First-principles data

r2SCAN gives Hg2Ge3S7 in P2 a formation energy from the elements of -0.29 eV per atom.